{"compound": "Hg8Cd7VTe8S8", "space_group": "P1", "method": "r2SCAN+rVV10", "ΔE_f [eV atom⁻¹]": -0.38}
{"compound": "TiVTc2(221)", "space_group": "No. 225", "method": "r²SCAN", "surface energy per unit area [J m⁻²]": 3.15}
{"compound": "MnFe3Co4", "space_group": "No. 229", "method": "r²SCAN", "average vacancy-set energy [eV]": 2.25}
{"compound": "Cd4BeS5", "space_group": "No. 82", "method": "a search for surface states (r2SCAN)", "remark": "may differ on a face or cut of like energy", "calculated surface E_g with a semi-local functional [eV]": 2.02}
{"compound": "Ag2MgGeTe4", "space_group": "No. 82", "method": "r2SCAN+rVV10", "incompressibility [GPa]": 44}
{"compound": "Rb2InGe4As7", "space_group": "Cm", "system": "no spin", "method": "r²SCAN", "V/N [Å³ per atom]": 29.2}
{"compound": "Tc5Co", "space_group": "No. 65", "method": "r²SCAN", "V/N [Å³ per atom]": 13.6}
{"compound": "K3AsS3", "space_group": "No. 198", "method": "r²SCAN", "V/N [Å³ per atom]": 29.6}